Computed values

Tb3Mn2C6 (space group P6_3/m, no. 176) by r²SCAN (remark: 4f moments left out) → log moment slope with log volume 1.88, hydrostatic bulk modulus 142 GPa
Sr2GaSiP (space group P2_1/m, no. 11) by r2SCAN+rVV10 shifted to the HSE06 gap → refractive index at 589 nm (along b) 3.20, refractive index at 589 nm (nearly perpendicular to the ab plane) 3.12, refractive index at 589 nm (at 6° from a) 3.87
Rb3Mo2Br9 (space group P6_3/mmc, no. 194) by r2SCAN+U+rVV10 → bulk modulus 16 GPa
Pb5Sn3Br16 (space group Cm, no. 8) by r2SCAN+rVV10 → energy above hull 53 meV/atom, cohesive energy 2.99 eV/atom, density 5.10 g/cm³, formation energy with spin-orbit coupling -0.855 eV/atom
Zr3Ti3NiSb2 (space group P-62m, no. 189) by r²SCAN → plasma frequency 1.35 eV, rms Fermi velocity 1.58 ×10⁵ m/s, resistivity times mean free path 50.0 ×10⁻¹⁶ Ω m², lowest plasma frequency 1.17 eV, highest plasma frequency 1.65 eV, resistivity times mean free path along best axis 29.7 ×10⁻¹⁶ Ω m²
CaIn3Bi4 (space group C2/m) by r2SCAN+rVV10 → mean Bader charge (Ca) 1.35 e, mean Bader charge (In) 0.10 e, mean Bader charge (Bi) -0.42 e
C2H6KN4O4P (space group Fdd2, no. 43) by r2SCAN+rVV10 → elastic constant (C44) 9.2 GPa, elastic constant (C55) 18.3 GPa, elastic constant (C66) 23.8 GPa
MnPd2Cu (space group I4/mmm, no. 139) by r²SCAN → volume 14.1 Å³ per atom
C30H28S2 (space group P-1, no. 2) by r2SCAN+rVV10 → field gradient Vzz (S) 17.3 ×10²¹ V/m², field gradient's asymmetry (S) 0.68, quadrupole coupling size (S) 29.1 MHz, highest NQR line (S) 15.6 MHz
WTeSe (space group P-6m2, no. 187) by r2SCAN shifted to the HSE06 gap with spin–orbit coupling → refractive index at 589 nm (across c) 4.54, refractive index at 589 nm (along c) 3.62
Sc2CuAgSn2 (space group P3m1) by r²SCAN → electrons per atom (filled shells, Sn 5s) 1.5, band centre from the Fermi level (filled shells, Sn 5s) -8.15 eV, electrons per atom (filled shells, Sn 5p) 3.5, band centre from the Fermi level (filled shells, Sn 5p) -2.90 eV
Sc4PtGeO (space group Cmcm, no. 63) by r²SCAN → states at Fermi level with spin-orbit coupling 0.35 per eV per atom